pristine RuAl (110) facet, surface Ru atom (bonded to 6 Al and 4 Ru, and to 2 C of the adsorbate; 0.2 Å above the adsorbate-free surface's top heavy atom) beside intact adsorbed hexafluoroacetylacetone (enol), coverage 1.00 per nm² by PBEsol ΔSCF on r2SCAN+rVV10 geometries (remark: its lab check passed, but had no case like this; its calibration, in a metal, may not carry over) → ruthenium 3d5/2 electron binding energy below the Fermi level after calibration against a single experimental peak 278.99 eV
Ru(0001) with a quarter monolayer of atomic oxygen adsorbed at hcp hollows in a (2×2) arrangement, surface Ru atom (bonded to 9 Ru, and to O of the adsorbate; 1.2 Å below the adsorbate-free surface's top heavy atom) beside intact adsorbed CO2, coverage 0.99 per nm² by PBEsol ΔSCF on r2SCAN+rVV10 geometries → ruthenium 3d5/2 electron binding energy below the Fermi level after calibration against a single experimental peak 279.64 eV, XPS chemical shift of Ru 3d5/2 from the substrate component -0.35 eV